First-principles data

| Formula | Symmetry | System | Method | d(Si–O) of the most stretched bond at compressive strain εc = 0% [Å] | d(Si–O) of the most stretched bond at compressive strain εc = 0.8% [Å] | d(Si–O) of the most stretched bond at compressive strain εc = 2% [Å] | d(Si–O) of the most stretched bond at compressive strain εc = 4% [Å] | d(Si–O) of the most stretched bond at compressive strain εc = 6% [Å] | d(Si–O) of the most stretched bond at compressive strain εc = 8% [Å] |
|---|---|---|---|---|---|---|---|---|---|
| SiO2 | P3121, no. 152 | α-quartz phase, under uniaxial compressive stress along [10-10] | r²SCAN | 1.617 | 1.617 | 1.617 | 1.617 | 1.617 | 1.618 |